Calculated properties

At the DD-r²SCANH level, face-centered cubic Ar shows a computed direct gap E$_g$,dir of 14.45 eV. As measured, it has a band gap of 14.19 eV (fcc).